DFT results

At the transition-state theory on rev-vdW-DF2//r2SCAN+rVV10 level, the reaction O-[C3H9Si]* + Ru(EtCp)(NC4H4) → O-Ru(NC4H4)* + [C3H9Si]EtCp (Ru(EtCp)(NC4H4) = (ethylcyclopentadienyl)(pyrrolyl)ruthenium) at a full inhibitor layer of (dimethylamino)trimethylsilane (bound by SiMe3(NMe2) + H* → SiC3H9* + C2H7N; 0.7 per nm²) on SiOCH model surface of methylated a-SiO2 (2.8 Si-CH3/nm², 1.4 OH/nm²) (1.45 nm² cell, gas at 10 Pa) (remark: not checked against measurements; a higher saddle may lie on the way; from a constrained structure, not a true saddle; one patch of a glass that a learned potential made; the slab may have a lower form; with estimated vibrations) shows a log10(r_net / s⁻¹) per site at 150 °C, competing reactions neglected of -49.0, a log10(r_net / s⁻¹) per site at 250 °C, competing reactions neglected of -40.0 and a log10(r_net / s⁻¹) per site at 350 °C, competing reactions neglected of -33.9.